Calculated properties

When Ga on Si's site next to vanadium (V, which isn't a vacancy) on Si's site in 4H-SiC (P63mc) (4H polytype, charge -1, spin 1/2, on the hexagonal site of Si and the quasi-cubic site of Si, about Cs symmetry, nucleus: Si with 4 C at 1.84 to 1.90 Å, 3.12 Å from the atom with the most spin, mean of 2 alike) is calculated with PBEsol on HSE06 geometries, the net spin on the atom (in its Voronoi cell) is 0.008 electrons.
We ran r2SCAN+rVV10 on OH/GaAs(100)(2×2) with As–S dimer termination (molecular adsorption, coverage 0.78 nm⁻²) (remark: a self-trapped state could be lower; the gap nearly closes, so it's sensitive to the cell and method; a bond of the surface opens) and found that its deformation energy of the surface is 1.25 eV, its deformation energy of the adsorbate is 0.01 eV, its interaction energy of the deformed adsorbate and surface is -3.40 eV, its nonlocal dispersion term of the adsorption energy is -0.10 eV, its zero-point energy change on adsorption is 0.13 eV and its highest harmonic wavenumber of the adsorbate is 3788 cm-1.